* (110) beta-MnNi surface, MnNi termination above MnNi: r²SCAN moment within spheres of topmost atoms (Mn) 3.92 μB, moment within spheres of topmost atoms (Ni) 0.77 μB
* Ba2CaBi2 in Cmc21, point defect O_Bi, 4a site (0, 0.18, 0.74), most favorable growth conditions for the defect: r2SCAN+rVV10 with HSE06 band edges formation energy with Fermi level in mid gap 1.91 eV
* Nb2CSb2 in R-3m: r2SCAN+rVV10 calculated layer band gap 0.00 eV
* Ca2CuZn2P3 in P63/mmc, Ca on Zn's site, in the growth that favours it most: r2SCAN with HSE06 band edges formation energy with Fermi level in mid gap 1.27 eV